## GaIrLa$_2$ (#38)
r2SCAN+rVV10 results
bulk modulus: 72 GPa